Calculated properties

Ca2Lu2O5 (C2/m) | hybrid DFT (HSE06) | calculated electronic band gap: 5.5 eV
Rb2YCuSb2 (P-4m2) | DFT (r2SCAN) | calculated electronic band gap: 1.2 eV